Simulation summary

Task: estimate the r2SCAN+rVV10, for the best-conducting or the mean polarisation result for tetragonal RbZn₂Bi₂ in I4/mmm.
Answer: energy of the lowest-lying plasmon mode for the most conducting or the mean polarization 1.65 eV